DFT results

amorphous In-Zn oxide (In:Zn = 5:1), In atom (bonded to 5 O; to 6 O without the defect; 3.92 Å from the defect) at an O vacancy holding one H (charge -1; as H on metal; the missing O was bonded to 4 In; nearest metals In at 1.9 Å, In at 2.0 Å, In at 2.3 Å, In at 2.9 Å and Zn at 3.7 Å)
functional: r2SCAN
remark: not checked against measurements; a learned potential made the glass; it may ionize in a larger cell; metals trap two of the electrons, and in HSE06 such forms are almost never as stable as charge +1; without the cell's charged background, about 0.2 eV higher per unit of positive charge; with the core hole its sign may differ
initial-state In 1s binding-energy shift (relative to its element's mean in the defect-free film): 0.05 eV
initial-state In 1s binding-energy shift (relative to the same atom without the defect): 0.11 eV

amorphous oxide with a metal composition of In:Ga:Zn = 4:1:1, In atom (bonded to 7 O; 3.80 Å from the defect) at interstitial H (charge -1; as H on metal; nearest metals Zn at 1.8 Å, In at 1.8 Å, Zn at 3.2 Å, Ga at 3.4 Å and Ga at 3.7 Å)
functional: r2SCAN
remark: not checked against measurements; a learned potential made the glass; usually not the lowest form at this charge; includes a lasting rearrangement of the glass; without the cell's charged background, about 0.2 eV higher per unit of positive charge; with the core hole its sign may differ
initial-state In 1s binding-energy shift (relative to its element's mean in the defect-free film): 0.05 eV
initial-state In 1s binding-energy shift (relative to the same atom without the defect): 0.01 eV

amorphous In-Ga-Zn oxide (In:Ga:Zn = 3:2:1), In atom (bonded to 6 O; 3.64 Å from the defect) at an O vacancy holding one H (charge +1; as H on metal; the missing O was bonded to 1 In, 1 Ga and 1 Zn; nearest metals Ga at 1.8 Å, In at 2.1 Å, Zn at 2.3 Å, Ga at 3.1 Å and In at 3.7 Å)
functional: r2SCAN
remark: not checked against measurements; a learned potential made the glass; without the cell's charged background, about 0.2 eV higher per unit of positive charge; with the core hole its sign may differ
initial-state In 1s binding-energy shift (relative to its element's mean in the defect-free film): 0.27 eV
initial-state In 1s binding-energy shift (relative to the same atom without the defect): 0.18 eV

amorphous oxide with a metal composition of In:Ga:Zn = 2:1:3, In atom (bonded to 4 O; to 5 O without the defect; 2.75 Å from the defect) at an O vacancy holding one H (charge +1; as H on metal; the missing O was bonded to 4 In; nearest metals In at 2.1 Å, In at 2.2 Å, In at 2.4 Å, In at 2.7 Å and Zn at 3.0 Å)
functional: r2SCAN
remark: not checked against measurements; a learned potential made the glass; without the cell's charged background, about 0.2 eV higher per unit of positive charge; with the core hole its sign may differ
initial-state In 1s binding-energy shift (relative to its element's mean in the defect-free film): 0.44 eV
initial-state In 1s binding-energy shift (relative to the same atom without the defect): 0.53 eV

a-In-Ga-O (cation ratio In:Ga = 2:1), In atom (bonded to 4 O; 3.56 Å from the defect) at an O vacancy with one H 2.6 Å away (charge -1; as H on metal; the missing O was bonded to 3 In and 1 Ga; the metals nearest to the vacant site are In at 1.7 Å, Ga at 2.2 Å, In at 2.2 Å, Ga at 2.5 Å and Ga at 3.5 Å)
functional: r2SCAN
remark: not checked against measurements; a learned potential made the glass; metals trap two of the electrons, and in HSE06 such forms are almost never as stable as charge +1; without the cell's charged background, about 0.2 eV higher per unit of positive charge; with the core hole its sign may differ
initial-state In 1s binding-energy shift (relative to its element's mean in the defect-free film): 0.46 eV
initial-state In 1s binding-energy shift (relative to the same atom without the defect): 0.16 eV

a-In-Ga-O (cation ratio In:Ga = 1:2), In atom (bonded to 4 O and 1 H; to 5 O without the defect; 1.87 Å from the defect) at interstitial H (charge -1; as H on metal; nearest metals Ga at 1.6 Å, In at 1.9 Å, Ga at 2.9 Å, Ga at 3.3 Å and In at 3.6 Å)
functional: r2SCAN
remark: not checked against measurements; a learned potential made the glass; usually not the lowest form at this charge; without the cell's charged background, about 0.2 eV higher per unit of positive charge; with the core hole its sign may differ
initial-state In 1s binding-energy shift (relative to its element's mean in the defect-free film): 0.17 eV
initial-state In 1s binding-energy shift (relative to the same atom without the defect): 0.38 eV

melt-quenched amorphous InGaZnO4 (quench rate 270 K/ps), In atom (bonded to 5 O; to 6 O without the defect; 2.29 Å from the defect) at an O vacancy with one H 2.3 Å away (charge -1; as H on metal; the missing O was bonded to 2 In and 2 Zn; the metals nearest to the vacant site are Zn at 1.6 Å, In at 1.8 Å, Zn at 1.9 Å, In at 2.3 Å and Ga at 3.4 Å)
functional: r2SCAN
remark: not checked against measurements; a learned potential made the glass; it may ionize in a larger cell; metals trap two of the electrons, and in HSE06 such forms are almost never as stable as charge +1; without the cell's charged background, about 0.2 eV higher per unit of positive charge; with the core hole its sign may differ
initial-state In 1s binding-energy shift (relative to its element's mean in the defect-free film): 0.07 eV
initial-state In 1s binding-energy shift (relative to the same atom without the defect): 0.31 eV

a-In-Zn-O (cation ratio In:Zn = 1:3), In atom (bonded to 5 O; 3.64 Å from the defect) at an O vacancy holding one H (charge -1; as H on metal; the missing O was bonded to 1 In and 3 Zn; nearest metals In at 1.7 Å, Zn at 1.9 Å, Zn at 2.0 Å, Zn at 2.2 Å and Zn at 3.1 Å)
functional: r2SCAN
remark: not checked against measurements; a learned potential made the glass; it may ionize in a larger cell; metals trap two of the electrons, and in HSE06 such forms are almost never as stable as charge +1; without the cell's charged background, about 0.2 eV higher per unit of positive charge; with the core hole its sign may differ
initial-state In 1s binding-energy shift (relative to its element's mean in the defect-free film): 0.14 eV
initial-state In 1s binding-energy shift (relative to the same atom without the defect): 0.02 eV

amorphous In-Ga oxide (In:Ga = 3:1), In atom (bonded to 6 O; 3.41 Å from the defect) at interstitial H (charge -1; as a hydroxyl; nearest metals In at 2.6 Å, In at 2.6 Å, In at 2.7 Å, In at 2.7 Å and In at 3.1 Å)
functional: r2SCAN
remark: not checked against measurements; a learned potential made the glass; metals trap two of the electrons, and in HSE06 such forms are almost never as stable as charge +1; includes a lasting rearrangement of the glass; without the cell's charged background, about 0.2 eV higher per unit of positive charge; with the core hole its sign may differ
initial-state In 1s binding-energy shift (relative to its element's mean in the defect-free film): 0.45 eV
initial-state In 1s binding-energy shift (relative to the same atom without the defect): 0.08 eV

a-In-Zn-O (cation ratio In:Zn = 1:1), In atom (bonded to 5 O; 3.93 Å from the defect) at interstitial H (charge -1; as H on metal; nearest metals Zn at 1.6 Å, In at 2.0 Å, In at 2.7 Å, Zn at 2.7 Å and Zn at 2.8 Å)
functional: r2SCAN
remark: not checked against measurements; a learned potential made the glass; usually not the lowest form at this charge; includes a lasting rearrangement of the glass; without the cell's charged background, about 0.2 eV higher per unit of positive charge; with the core hole its sign may differ
initial-state In 1s binding-energy shift (relative to its element's mean in the defect-free film): -0.03 eV
initial-state In 1s binding-energy shift (relative to the same atom without the defect): -0.47 eV

a-In-Ga-O (cation ratio In:Ga = 1:1), In atom (bonded to 4 O; 3.42 Å from the defect) at an O vacancy holding one H (charge +1; as H on metal; the missing O was bonded to 1 In and 2 Ga; nearest metals Ga at 1.9 Å, In at 2.3 Å, Ga at 2.8 Å, In at 3.5 Å and In at 3.6 Å)
functional: r2SCAN
remark: not checked against measurements; a learned potential made the glass; without the cell's charged background, about 0.2 eV higher per unit of positive charge; with the core hole its sign may differ
initial-state In 1s binding-energy shift (relative to its element's mean in the defect-free film): 0.15 eV
initial-state In 1s binding-energy shift (relative to the same atom without the defect): 0.09 eV

a-In-Zn-O (cation ratio In:Zn = 2:1), In atom (neighbours O at 2.04, 2.14, 2.16, 2.16 and 2.17 Å; nearest metal Zn at 3.18 Å), defect-free, quenched sample 6
functional: r2SCAN
remark: not checked against measurements; a learned potential made the glass
initial-state In 1s binding-energy shift (relative to its element's mean in the defect-free film): 0.09 eV

amorphous form of In2O3, In atom (bonded to 5 O; 3.56 Å from the defect) at an O vacancy (charge +2; the missing O was bonded to 4 In; nearest metals In at 2.5 Å, In at 2.5 Å, In at 2.5 Å, In at 2.7 Å and In at 3.5 Å)
functional: r2SCAN
remark: not checked against measurements; a learned potential made the glass; without the cell's charged background, about 0.2 eV higher per unit of positive charge; with the core hole its sign may differ
initial-state In 1s binding-energy shift (relative to its element's mean in the defect-free film): 0.28 eV
initial-state In 1s binding-energy shift (relative to the same atom without the defect): 0.10 eV

amorphous oxide with a metal composition of In:Ga:Zn = 3:1:2, In atom (neighbours O at 2.06, 2.13, 2.19, 2.22 and 2.22 Å; nearest metal Ga at 3.04 Å; 1.96 Å from the defect) at an O vacancy (charge +2; the missing O was bonded to 2 In, 1 Ga and 1 Zn; nearest metals In at 2.0 Å, Ga at 2.1 Å, In at 2.6 Å, Zn at 2.8 Å and Zn at 3.2 Å)
functional: r2SCAN
remark: not checked against measurements; a learned potential made the glass; includes a lasting rearrangement of the glass; without the cell's charged background, about 0.2 eV higher per unit of positive charge; with the core hole its sign may differ
initial-state In 1s binding-energy shift (relative to its element's mean in the defect-free film): 0.43 eV
initial-state In 1s binding-energy shift (relative to the same atom without the defect): 0.51 eV

amorphous oxide with a metal composition of In:Ga:Zn = 2:1:2, In atom (neighbours O at 2.11, 2.14, 2.20, 2.23 and 2.37 Å; H at 1.92 Å; nearest metal Zn at 2.96 Å; 1.92 Å from the defect) at an O vacancy holding one H (charge -1; as H on metal; the missing O was bonded to 3 In and 1 Ga; nearest metals Ga at 1.8 Å, In at 2.2 Å, In at 2.4 Å, In at 2.5 Å and Ga at 3.4 Å)
functional: r2SCAN
remark: not checked against measurements; a learned potential made the glass; it may ionize in a larger cell; metals trap two of the electrons, and in HSE06 such forms are almost never as stable as charge +1; without the cell's charged background, about 0.2 eV higher per unit of positive charge; with the core hole its sign may differ
initial-state In 1s binding-energy shift (relative to its element's mean in the defect-free film): -0.21 eV
initial-state In 1s binding-energy shift (relative to the same atom without the defect): -0.14 eV

a-In-Zn-O (cation ratio In:Zn = 1:2), In atom (with a share of the trapped electrons; neighbours O at 2.16, 2.20, 2.21 and 2.39 Å; nearest metal Zn at 2.83 Å; 1.82 Å from the defect) at an O vacancy with one H 2.4 Å away (charge -1; as H on metal; the missing O was bonded to 2 In and 2 Zn; the metals nearest to the vacant site are In at 1.8 Å, Zn at 2.2 Å, In at 2.4 Å, Zn at 2.4 Å and Zn at 3.5 Å)
functional: r2SCAN
remark: not checked against measurements; a learned potential made the glass; it may ionize in a larger cell; metals trap two of the electrons, and in HSE06 such forms are almost never as stable as charge +1; without the cell's charged background, about 0.2 eV higher per unit of positive charge; with the core hole its sign may differ
initial-state In 1s binding-energy shift (relative to its element's mean in the defect-free film): 0.18 eV
initial-state In 1s binding-energy shift (relative to the same atom without the defect): 0.25 eV

amorphous In-Ga-Zn oxide (In:Ga:Zn = 1:2:1), In atom (bonded to 5 O; 3.28 Å from the defect) at an O vacancy (charge 0; the missing O was bonded to 1 In and 2 Ga; nearest metals Ga at 1.4 Å, Ga at 1.5 Å, In at 3.3 Å, In at 3.4 Å and Ga at 3.5 Å)
functional: r2SCAN
remark: not checked against measurements; a learned potential made the glass; includes a lasting rearrangement of the glass; with the core hole its sign may differ
initial-state In 1s binding-energy shift (relative to its element's mean in the defect-free film): -0.23 eV
initial-state In 1s binding-energy shift (relative to the same atom without the defect): -0.03 eV

amorphous oxide with a metal composition of In:Ga:Zn = 10:1:1, In atom (bonded to 5 O; to 6 O without the defect; 2.86 Å from the defect) at an O vacancy (charge 0; the missing O was bonded to 3 In and 1 Ga; nearest metals Ga at 1.7 Å, In at 1.9 Å, In at 2.4 Å, In at 2.9 Å and In at 3.5 Å)
functional: r2SCAN
remark: not checked against measurements; a learned potential made the glass; with the core hole its sign may differ
initial-state In 1s binding-energy shift (relative to its element's mean in the defect-free film): 0.13 eV
initial-state In 1s binding-energy shift (relative to the same atom without the defect): 0.21 eV

amorphous In-Ga-Zn oxide (In:Ga:Zn = 3:1:1), In atom (with a share of the trapped electrons; neighbours O at 2.22, 2.25, 2.29 and 2.44 Å; nearest metal Ga at 2.60 Å; 2.46 Å from the defect) at an O vacancy holding one H (charge -1; as H on metal; the missing O was bonded to 4 In; nearest metals In at 2.2 Å, In at 2.3 Å, In at 2.5 Å, In at 2.6 Å and Ga at 3.5 Å)
functional: r2SCAN
remark: not checked against measurements; a learned potential made the glass; it may ionize in a larger cell; metals trap two of the electrons, and in HSE06 such forms are almost never as stable as charge +1; without the cell's charged background, about 0.2 eV higher per unit of positive charge; with the core hole its sign may differ
initial-state In 1s binding-energy shift (relative to its element's mean in the defect-free film): 0.41 eV
initial-state In 1s binding-energy shift (relative to the same atom without the defect): -0.04 eV

amorphous oxide with a metal composition of In:Ga:Zn = 5:1:6, In atom (bonded to 6 O; 3.99 Å from the defect) at an O vacancy (charge 0; the missing O was bonded to 3 In and 1 Zn; nearest metals Zn at 1.6 Å, In at 2.1 Å, In at 2.3 Å, In at 2.8 Å and In at 2.9 Å)
functional: r2SCAN
remark: not checked against measurements; a learned potential made the glass; with the core hole its sign may differ
initial-state In 1s binding-energy shift (relative to its element's mean in the defect-free film): -0.61 eV
initial-state In 1s binding-energy shift (relative to the same atom without the defect): -0.17 eV

amorphous oxide with a metal composition of In:Ga:Zn = 2:3:1, In atom (bonded to 6 O; 3.92 Å from the defect) at an O vacancy with one H 2.9 Å away (charge -1; as H on metal; the missing O was bonded to 2 In and 2 Ga; the metals nearest to the vacant site are Zn at 0.9 Å, In at 2.2 Å, In at 2.4 Å, Ga at 2.6 Å and Zn at 3.4 Å)
functional: r2SCAN
remark: not checked against measurements; a learned potential made the glass; metals trap two of the electrons, and in HSE06 such forms are almost never as stable as charge +1; without the cell's charged background, about 0.2 eV higher per unit of positive charge; with the core hole its sign may differ
initial-state In 1s binding-energy shift (relative to its element's mean in the defect-free film): 0.14 eV
initial-state In 1s binding-energy shift (relative to the same atom without the defect): -0.36 eV

amorphous In-Ga-Zn oxide (In:Ga:Zn = 1:4:1), In atom (bonded to 6 O; 3.91 Å from the defect) at an O vacancy holding two H (charge 0; as two H on metals; the missing O was bonded to 2 Ga and 1 Zn; nearest metals Ga at 1.8 Å, Ga at 2.4 Å, Zn at 2.6 Å, Ga at 3.0 Å and Ga at 3.6 Å)
functional: r2SCAN
remark: not checked against measurements; a learned potential made the glass; includes a lasting rearrangement of the glass; with the core hole its sign may differ
initial-state In 1s binding-energy shift (relative to its element's mean in the defect-free film): -0.16 eV
initial-state In 1s binding-energy shift (relative to the same atom without the defect): -0.04 eV

amorphous In-Ga oxide (In:Ga = 1:5), In atom (bonded to 6 O; 3.70 Å from the defect) at an O vacancy with one H 3.2 Å away (charge -1; as H on metal; the missing O was bonded to 3 Ga; the metals nearest to the vacant site are Ga at 1.6 Å, In at 1.8 Å, Ga at 2.1 Å, Ga at 3.1 Å and Ga at 3.4 Å)
functional: r2SCAN
remark: not checked against measurements; a learned potential made the glass; metals trap two of the electrons, and in HSE06 such forms are almost never as stable as charge +1; without the cell's charged background, about 0.2 eV higher per unit of positive charge; with the core hole its sign may differ
initial-state In 1s binding-energy shift (relative to its element's mean in the defect-free film): -0.47 eV
initial-state In 1s binding-energy shift (relative to the same atom without the defect): 0.11 eV